{"formula": "aqueous half-reaction [Ce(C6H5O7)(H2O)5]⁺ + H2O + e⁻ ⇌ [Ce(C6H5O7)(H2O)6]", "case": "ligand, in any protonation state: citrate", "xc": "LC-ωPBE-D3(BJ)/SMD//B3LYP-D4 with no outer waters and a literature proton hydration energy", "remark": "the same calculation in ωB97M-V/SMD missed its lab check; the method's mean absolute error on like measurements is 0.44 V", "standard electrode potential relative to the standard hydrogen electrode (SHE) [V]": 1.72}
{"formula": "aqueous [TiCl(OH)(H2O)4]²⁺/[TiCl(H2O)5]²⁺ couple with H⁺ uptake", "xc": "r²SCAN-D4/SMD//B3LYP-D4 with no outer waters", "remark": "the same calculation in ωB97M-V/SMD missed its lab check; the method's mean absolute error on like measurements is 0.26 V", "standard electrode potential relative to the standard hydrogen electrode (SHE) [V]": 0.11}
{"formula": "reduction half-reaction of [WO2Cl2(OH)(H2O)]⁻ in aqueous solution, [WO2Cl2(OH)(H2O)]⁻ + H⁺ + e⁻ → [WOCl2(OH)2(H2O)]⁻", "xc": "ωB97M-V/SMD//B3LYP-D4 with 12 explicit outer waters", "remark": "the method's mean absolute error on like measurements is 0.19 V", "standard electrode potential relative to the standard hydrogen electrode (SHE) [V]": -0.13}
{"formula": "aqueous redox couple [Cu(C2H4NO2)(H2O)3]⁺/[Cu(C2H4NO2)(H2O)], written as [Cu(C2H4NO2)(H2O)3]⁺ + e⁻ ⇌ [Cu(C2H4NO2)(H2O)] + 2 H2O", "case": "ligand, in any protonation state: acetohydroxamate", "xc": "r²SCAN-D4/SMD//B3LYP-D4 with 12 explicit outer waters", "remark": "the method's mean absolute error on like measurements is 0.30 V", "standard electrode potential relative to the standard hydrogen electrode (SHE) [V]": -0.10}
{"formula": "aqueous reduction reaction [VO2F(OH)]⁻ + H2O + H⁺ + e⁻ ⟶ [VOF(OH)2(H2O)]⁻", "xc": "ωB97M-V/SMD//B3LYP-D4 with 12 explicit outer waters", "remark": "the method's mean absolute error on like measurements is 0.19 V", "standard electrode potential relative to the standard hydrogen electrode (SHE) [V]": 0.81}
{"formula": "one-electron reduction of aqueous [Ce(C10H12N2O8)(H2O)2] to [Ce(C10H12N2O8)(H2O)2]⁻", "case": "ligand, in any protonation state: ethylenediaminetetraacetate", "xc": "ωB97M-V/SMD//B3LYP-D4 with 12 explicit outer waters", "remark": "the method's mean absolute error on like measurements is 0.19 V", "standard electrode potential relative to the standard hydrogen electrode (SHE) [V]": 1.08}
{"formula": "1−/2− redox pair of [NiF4(H2O)2] in aqueous solution", "xc": "ωB97M-V/C-PCM//B3LYP-D4 with no outer waters and a literature proton hydration energy", "remark": "the same calculation in ωB97M-V/SMD missed its lab check; a species may have a lower form", "standard electrode potential relative to the standard hydrogen electrode (SHE) [V]": 1.56}
{"formula": "1−/2− redox pair of [TiF(OH)4] in aqueous solution", "xc": "ωB97M-V/C-PCM//B3LYP-D4 with no outer waters and a literature proton hydration energy", "remark": "the same calculation in ωB97M-V/SMD missed its lab check", "standard electrode potential relative to the standard hydrogen electrode (SHE) [V]": -1.65}